First-principles data

Crystal, Space group, Case, Method, Remark, Result
SiH2Br2(ads) → SiHBr2(ads) + H(ads) on the W(110) surface, -, -, harmonic transition-state theory on r²SCAN+rVV10//rev-vdW-DF2, the same calculation in rev-vdW-DF2 missed its lab check on barriers; it probably has a faster way to split; the saddle is mainly another motion than the bond's breaking; further bonds break past the saddle, "log10 of the forward rate constant in s⁻¹ at 200 °C 10.7; log10 of the forward rate constant in s⁻¹ at 300 °C 11.1; log10 of the forward rate constant in s⁻¹ at 400 °C 11.4; log10 of the site-normalized backward rate constant in s⁻¹ at unit coverages, 300 °C 8.3; log10 of the reactive sticking coefficient at 300 °C 0.0"
wurtzite GaN, P63mc, "Mn on Ga's site next to interstitial H, charge +1, spin 2, about Cs symmetry, nucleus: Ga with 4 N at 1.94 to 2.02 Å, 4.45 Å from the atom with the most spin", hybrid DFT (HSE06), the isotropic part lacks core polarization, ⁶⁹Ga isotropic hyperfine coupling 18.2 MHz; anisotropic part (A∥ − a_iso)/2 of the ⁶⁹Ga hyperfine interaction 1.88 MHz